## C6HfTa5 (C2/m), neutral C vacancy (site 1 of 2), relative to the pure elements, supercell of 36 atoms
SG4 results
remark: doubtful: it includes the strain energy of another functional's geometry
ΔE_f: 0.7 eV

## F2O9Pb2Ti4 (C2/m), neutral Pb self-interstitial, relative to the pure elements, supercell of 34 atoms
OFR2 results
remark: doubtful: it includes the strain energy of another functional's geometry
ΔE_f: 4.7 eV

## ScTiCu4GaAl (P4/mmm), neutral Al vacancy, 32-atom cell, from the pure elements
PET-OMat-S (machine-learned potential) results
ΔE_f: 2.5 eV

## CGe3Mo5 (P6_3/mcm), neutral Ge vacancy, relative to the pure elements, supercell of 36 atoms
LAK results
remark: doubtful: it includes the strain energy of another functional's geometry
ΔE_f: 1.9 eV

## BiCa2O4 (Fd-3m), neutral O vacancy, relative to the pure elements, supercell of 56 atoms
DFT-LDA results
remark: doubtful: it includes the strain energy of another functional's geometry
ΔE_f: 1.3 eV

## Mo3S4TaTe4 (Pm), neutral Mo-on-Te antisite (site 2 of 4), relative to the pure elements, supercell of 24 atoms
HSE06 hybrid DFT results
remark: doubtful: it includes the strain energy of another functional's geometry
ΔE_f: 3.6 eV

## La3IrPd2Sn3 (P-62m), neutral Pd-on-La antisite, 27-atom cell, from the pure elements
AM05 results
remark: doubtful: it includes the strain energy of another functional's geometry
ΔE_f: 2.9 eV

## Cd2SSe2Zn (P3m1), neutral Cd vacancy (site 2 of 4), relative to the pure elements, supercell of 36 atoms
DFT (PBEsol) results
ΔE_f: 3.8 eV

## Hg3Se4Te2Zn3 (Cm), neutral Zn self-interstitial, relative to the pure elements, supercell of 36 atoms
DFT (PBEsol) results
ΔE_f: 0.5 eV

## GaPd2SiSr (P4/nmm), neutral Pd vacancy (4-fold site), relative to the pure elements, supercell of 40 atoms
HSE06 hybrid DFT results
remark: doubtful: it includes the strain energy of another functional's geometry
ΔE_f: 2.3 eV

## Ta3W (P4/mmm), neutral N in an interstitial position, 32-atom simulation cell, W-rich chemical potentials
r2SCAN+SOC results
remark: doubtful: it includes the strain energy of another functional's geometry
ΔE_f: -2.2 eV

## CaGe2Rh2 (P4/nmm), neutral Rh vacancy (5-fold site), relative to the pure elements, supercell of 30 atoms
AM05 results
remark: doubtful: it includes the strain energy of another functional's geometry
ΔE_f: 1.4 eV

## ordered Cs0.5Na0.5C (Pbcm), neutral H in an interstitial position, relative to the pure elements, supercell of 32 atoms
optB86b-vdW results
remark: doubtful: it includes the strain energy of another functional's geometry
ΔE_f: 1.5 eV

## Si8TiW2Zr (C222), neutral Ti-on-Si antisite (next to 5 Si, 1 Ti, 3 W and 1 Zr), relative to the pure elements, supercell of 24 atoms
DFT (PBEsol) results
ΔE_f: 0.7 eV

## GaLiPtZr (F-43m), neutral Ga-on-Zr antisite, relative to the pure elements, supercell of 32 atoms
r2SCAN meta-GGA results
ΔE_f: 2.1 eV

## AgCa2Pd3 (R-3m), neutral Ag vacancy, relative to the pure elements, supercell of 24 atoms
LAK results
remark: doubtful: it includes the strain energy of another functional's geometry
ΔE_f: 0.7 eV